Q: What does r2SCAN with HSE06 band edges give for the point defect Li_Mg in hexagonal lithium magnesium ruthenium hydride (LiMg2RuH7) in P6_3/mmc (in equilibrium with the phases into which the crystal would decompose)?
A: The defect formation energy E^f for a mid-gap Fermi level is 0.95 eV.

Q: What does r2SCAN give for a random alloy of Mg2.25Sn0.75N2 in Ia-3 (remark: The cell didn't keep the structure that is given, since its atoms moved up to 1.9 Å from their sites and it was strained by 6%, so its values are those of a distorted form)?
A: The ΔE_mix is 85.1 meV per atom, the regular-solution interaction parameter is 0.756 eV per shared site, the density ρ is 4.06 g cm⁻³ and the unit-cell volume increase over the Vegard value is 2.8 %.